Within LAK on r2SCAN geometries, an O atom (bonded to 1 In and 2 Ga; 2.77 Å from the defect) at an O vacancy holding two H (charge +2; as one H on metal and a hydroxyl; the missing O was bonded to 1 In, 1 Ga and 2 Zn; nearest metals Ga at 1.9 Å, Zn at 2.1 Å, Zn at 2.5 Å, In at 2.6 Å and Ga at 3.5 Å) in a-InGaZnO4 (cooling rate 3 K/ps) (remark: such values missed their lab check; a learned potential made the glass; includes a lasting rearrangement of the glass) is found to have a ¹⁷O NMR quadrupolar coupling parameter C_Q of 4.59 MHz.

Within r²SCAN, an O atom (bonded to 1 Ga and 2 Zn; to 2 Ga and 2 Zn without the defect; 3.03 Å from the defect) at interstitial H (charge -1; as H on metal; nearest metals Ga at 1.6 Å, Ga at 2.4 Å, Zn at 2.5 Å, Zn at 3.0 Å and In at 3.5 Å) in amorphous oxide with a metal composition of In:Ga:Zn = 2:2:1 (remark: such values missed their lab check; a learned potential made the glass; usually not the lowest form at this charge; includes a lasting rearrangement of the glass) is found to have a ¹⁷O NMR quadrupolar coupling parameter C_Q of 3.87 MHz and an asymmetry η_Q of the quadrupole coupling tensor of 0.81.